With the study of a defect in HSE06 (with r2SCAN's lattice and size correction), we obtain for a Hᵢ center in Cu₂ZnSiTe₄ (space group I4̄) a HSE06 donor charge transition level below the conduction band minimum of 0.97 eV, an EA − E_VBM of the defect (HSE06) of 0.45 eV, a HSE06 depth of the defect's deepest level from the nearer band edge of 0.45 eV and a HSE06 defect formation energy of interstitial hydrogen in the +1 charge state (Fermi level at the VBM, H₂ gas reservoir) of 1.50 eV.

Calculations on interstitial H in SiSe (space group P21/c) with the study of a defect in HSE06 (with r2SCAN+rVV10's lattice and size correction) yield a HSE06 donor charge transition level below the conduction band minimum of 0.61 eV, an EA − E_VBM of the defect (HSE06) of 0.36 eV, a HSE06 depth of the defect's deepest level from the nearer band edge of 0.36 eV and a HSE06 defect formation energy of interstitial hydrogen in the +1 charge state (Fermi level at the VBM, H₂ gas reservoir) of 1.42 eV.

Calculations on a Hᵢ center in AgCu₂TaTe₄ (space group P4̄2m) with the study of a defect in HSE06 (with r2SCAN+rVV10's lattice and size correction) yield a HSE06 donor charge transition level below the conduction band minimum of 1.42 eV, an EA − E_VBM of the defect (HSE06) of 0.72 eV, a HSE06 depth of the defect's deepest level from the nearer band edge of 0.72 eV and a HSE06 defect formation energy of interstitial hydrogen in the +1 charge state (Fermi level at the VBM, H₂ gas reservoir) of 1.73 eV.

Calculations on a F_O center in MgGa₂GeO₆ (space group R3) with a hydrogen-like model (on r2SCAN's band mass) (remark: a hydrogen-like estimate) yield a HSE06 donor charge transition level below the conduction band minimum of 0.03 eV and a HSE06 depth of the defect's deepest level from the nearer band edge of 0.03 eV.

With the study of a defect in HSE06 (with r2SCAN's lattice and size correction), we obtain for a V_O center in 3R-copper gallium oxide a HSE06 donor charge transition level below the conduction band minimum of 1.84 eV and a HSE06 energy separation between the deepest anion vacancy level and the nearer band edge of 0.63 eV.

With the study of a defect in HSE06 (on r2SCAN's structures), we obtain for a V_S center in orthorhombic BaCu₂S₂ a HSE06 donor charge transition level below the conduction band minimum of 1.42 eV, an EA − E_VBM of the defect (HSE06) of 1.81 eV and a HSE06 energy separation between the deepest anion vacancy level and the nearer band edge of 0.65 eV.

Calculations on O vacancy in BaAu2O2 (space group I41/amd) with the study of a defect in HSE06 (with r2SCAN's lattice and size correction) yield a HSE06 donor charge transition level below the conduction band minimum of 2.48 eV and an energy distance from the O vacancy's deepest charge transition level to the closer band edge with the HSE06 hybrid functional of 0.14 eV.

Calculations on a Sb_Te center in lithium telluride (Li₂Te) (space group Pnma) with the study of a defect in HSE06 (on r2SCAN+rVV10's structures) yield a HSE06 donor charge transition level below the conduction band minimum of 2.44 eV, an EA − E_VBM of the defect (HSE06) of 0.71 eV and a HSE06 depth of the defect's deepest level from the nearer band edge of 0.71 eV.

With the study of a defect in HSE06 (with r2SCAN's lattice and size correction), we obtain for a Hf_Ga center in SrLaGaZrO₆ (space group P2₁) a HSE06 donor charge transition level below the conduction band minimum of 0.55 eV, an EA − E_VBM of the defect (HSE06) of 6.07 eV and a HSE06 depth of the defect's deepest level from the nearer band edge of 0.55 eV.

With the study of a defect in HSE06 (with r2SCAN+rVV10's lattice and size correction), we obtain for interstitial H in Li7Ag2As3 (space group Cc) a HSE06 donor charge transition level below the conduction band minimum of 1.18 eV, an EA − E_VBM of the defect (HSE06) of 0.11 eV, a HSE06 depth of the defect's deepest level from the nearer band edge of 0.11 eV and a HSE06 defect formation energy of interstitial hydrogen in the +1 charge state (Fermi level at the VBM, H₂ gas reservoir) of 1.58 eV.

Calculations on interstitial H in MgHgTe2 (space group I-42d) with the study of a defect in HSE06 (with r2SCAN+rVV10's lattice and size correction) yield a HSE06 donor charge transition level below the conduction band minimum of 0.41 eV, an EA − E_VBM of the defect (HSE06) of 1.23 eV, a HSE06 depth of the defect's deepest level from the nearer band edge of 0.41 eV and a HSE06 defect formation energy of interstitial hydrogen in the +1 charge state (Fermi level at the VBM, H₂ gas reservoir) of 0.79 eV.

Calculations on a Hᵢ center in Ca₄Sn₃Te₇ (space group R3̄m) with the study of a defect in HSE06 (with r2SCAN+rVV10's lattice and size correction) yield a HSE06 donor charge transition level below the conduction band minimum of 1.23 eV, an EA − E_VBM of the defect (HSE06) of 0.36 eV, a HSE06 depth of the defect's deepest level from the nearer band edge of 0.36 eV and a HSE06 defect formation energy of interstitial hydrogen in the +1 charge state (Fermi level at the VBM, H₂ gas reservoir) of 1.67 eV.

Calculations on a Ge_Al center in LaY₃Al₄O₁₂ (space group Pm) with the study of a defect in HSE06 (with r2SCAN's lattice and size correction) yield a HSE06 donor charge transition level below the conduction band minimum of 1.74 eV, an EA − E_VBM of the defect (HSE06) of 5.17 eV and a HSE06 depth of the defect's deepest level from the nearer band edge of 1.74 eV.

With the study of a defect in HSE06 (with r2SCAN+rVV10's lattice and size correction), we obtain for interstitial H in Al3AsP2 (space group Cmc21) a HSE06 donor charge transition level below the conduction band minimum of 1.39 eV, an EA − E_VBM of the defect (HSE06) of 1.18 eV, a HSE06 depth of the defect's deepest level from the nearer band edge of 1.18 eV and a HSE06 defect formation energy of interstitial hydrogen in the +1 charge state (Fermi level at the VBM, H₂ gas reservoir) of 1.00 eV.

Calculations on a V_O center in Ti₃Te₂O₁₂ (space group P312) with the study of a defect in HSE06 (with r2SCAN's lattice and size correction) yield a HSE06 donor charge transition level below the conduction band minimum of 1.64 eV and a HSE06 energy separation between the deepest anion vacancy level and the nearer band edge of 1.64 eV.

With the study of a defect in HSE06 (with r2SCAN+rVV10's lattice and size correction), we obtain for S vacancy in Ag2CdSiS4 (space group I-4) a HSE06 donor charge transition level below the conduction band minimum of 1.86 eV, an EA − E_VBM of the defect (HSE06) of 2.09 eV and a HSE06 energy separation between the deepest anion vacancy level and the nearer band edge of 0.59 eV.

Calculations on a Hᵢ center in ZnBe₃Te₄ (space group I4̄2m) with the study of a defect in HSE06 (with r2SCAN's lattice and size correction) yield a HSE06 donor charge transition level below the conduction band minimum of 1.90 eV, an EA − E_VBM of the defect (HSE06) of 0.84 eV, a HSE06 depth of the defect's deepest level from the nearer band edge of 0.84 eV and a HSE06 defect formation energy of interstitial hydrogen in the +1 charge state (Fermi level at the VBM, H₂ gas reservoir) of 1.39 eV.

With the study of a defect in HSE06 (with r2SCAN+rVV10's lattice and size correction), we obtain for a Hᵢ center in cubic boron arsenide (space group F4̄3m) a HSE06 donor charge transition level below the conduction band minimum of 1.07 eV, an EA − E_VBM of the defect (HSE06) of 1.09 eV and a HSE06 depth of the defect's deepest level from the nearer band edge of 0.76 eV.

With the study of a defect in HSE06 (with r2SCAN+rVV10's lattice and size correction), we obtain for interstitial H in InCl (space group Cmcm) a HSE06 donor charge transition level below the conduction band minimum of 0.76 eV, an EA − E_VBM of the defect (HSE06) of 0.68 eV, a HSE06 depth of the defect's deepest level from the nearer band edge of 0.68 eV and a HSE06 defect formation energy of interstitial hydrogen in the +1 charge state (Fermi level at the VBM, H₂ gas reservoir) of 0.98 eV.

With the study of a defect in HSE06 (with r2SCAN+rVV10's lattice and size correction), we obtain for a Hᵢ center in ordered Ga₀.₂₅Al₀.₇₅Sb₀.₅As₀.₅ (space group P4̄m2) a HSE06 donor charge transition level below the conduction band minimum of 1.10 eV, an EA − E_VBM of the defect (HSE06) of 0.50 eV, a HSE06 depth of the defect's deepest level from the nearer band edge of 0.50 eV and a HSE06 defect formation energy of interstitial hydrogen in the +1 charge state (Fermi level at the VBM, H₂ gas reservoir) of 1.47 eV.

Calculations on a Cs_Ba center in rock-salt barium monoxide (space group Fm3̄m) with the study of a defect in HSE06 (with r2SCAN's lattice and size correction) yield a HSE06 donor charge transition level below the conduction band minimum of 3.17 eV, an EA − E_VBM of the defect (HSE06) of 0.31 eV and a HSE06 depth of the defect's deepest level from the nearer band edge of 0.31 eV.

With the study of a defect in HSE06 (on r2SCAN's structures), we obtain for a V_O center in Ti₂SnO₆ (space group P3̄1m) a HSE06 donor charge transition level below the conduction band minimum of 0.69 eV and a HSE06 depth of the defect's deepest level from the nearer band edge of 0.69 eV.

Calculations on a S_P center in Mg₂PI (space group P3̄m1) with the study of a defect in HSE06 (with r2SCAN+rVV10's lattice and size correction) yield a HSE06 donor charge transition level below the conduction band minimum of 0.24 eV, an EA − E_VBM of the defect (HSE06) of 2.74 eV and a HSE06 depth of the defect's deepest level from the nearer band edge of 0.24 eV.

Calculations on a P_S center in ZnBeS₂ (space group I4̄2d) with the study of a defect in HSE06 (with r2SCAN's lattice and size correction) yield a HSE06 donor charge transition level below the conduction band minimum of 3.25 eV, an EA − E_VBM of the defect (HSE06) of 1.19 eV and a HSE06 depth of the defect's deepest level from the nearer band edge of 1.19 eV.

With the study of a defect in HSE06 (with r2SCAN+rVV10's lattice and size correction), we obtain for a Hᵢ center in Cu₂MgSiTe₄ (space group Pmn2₁) a HSE06 donor charge transition level below the conduction band minimum of 1.24 eV, an EA − E_VBM of the defect (HSE06) of 0.41 eV, a HSE06 depth of the defect's deepest level from the nearer band edge of 0.41 eV and a HSE06 defect formation energy of interstitial hydrogen in the +1 charge state (Fermi level at the VBM, H₂ gas reservoir) of 1.53 eV.

With the study of a defect in HSE06 (with r2SCAN+rVV10's lattice and size correction), we obtain for Se vacancy in LiCuCdSiSe4 (space group Pc) a HSE06 donor charge transition level below the conduction band minimum of 2.07 eV.

With the study of a defect in HSE06 (with r2SCAN+rVV10's lattice and size correction), we obtain for S vacancy in BiAlS3 (space group Pm) a HSE06 donor charge transition level below the conduction band minimum of 1.35 eV, an EA − E_VBM of the defect (HSE06) of 1.98 eV and a HSE06 energy separation between the deepest anion vacancy level and the nearer band edge of 1.35 eV.

With the study of a defect in HSE06 (with r2SCAN's lattice and size correction), we obtain for a V_Te center in CsCuMgTe₂ (space group I4̄m2) a HSE06 donor charge transition level below the conduction band minimum of 2.00 eV, an EA − E_VBM of the defect (HSE06) of 2.45 eV and a HSE06 energy separation between the deepest anion vacancy level and the nearer band edge of 0.77 eV.

With the study of a defect in HSE06 (with r2SCAN's lattice and size correction), we obtain for a Hᵢ center in cubic gallium(III) arsenide a HSE06 donor charge transition level below the conduction band minimum of 0.38 eV and a HSE06 depth of the defect's deepest level from the nearer band edge of 0.38 eV.

With the study of a defect in HSE06 (with r2SCAN+rVV10's lattice and size correction), we obtain for S on Cl's site in KTl3Cl4 (space group Im-3m) a HSE06 donor charge transition level below the conduction band minimum of 2.11 eV, an EA − E_VBM of the defect (HSE06) of 0.75 eV and a HSE06 depth of the defect's deepest level from the nearer band edge of 0.75 eV.

With the study of a defect in HSE06 (with r2SCAN+rVV10's lattice and size correction), we obtain for a V_S center in GeSeS (space group P2₁/c) a HSE06 donor charge transition level below the conduction band minimum of 2.37 eV and an energy distance from the S vacancy's deepest charge transition level to the closer band edge with the HSE06 hybrid functional of 0.43 eV.

Calculations on a Hᵢ center in Zn₃BeTe₄ (space group Pmn2₁) with the study of a defect in HSE06 (with r2SCAN+rVV10's lattice and size correction) yield a HSE06 donor charge transition level below the conduction band minimum of 1.71 eV, an EA − E_VBM of the defect (HSE06) of 0.90 eV, a HSE06 depth of the defect's deepest level from the nearer band edge of 0.90 eV and a HSE06 defect formation energy of interstitial hydrogen in the +1 charge state (Fermi level at the VBM, H₂ gas reservoir) of 1.37 eV.